Cl3 Fr1 Tl2 (space group I4/mmm, tetragonal), (100)-oriented surface, film 9.4 angstroms in thickness / r²SCAN+SOC / theoretical smallest valence-to-conduction band gap at the same k-point: 3.636 eV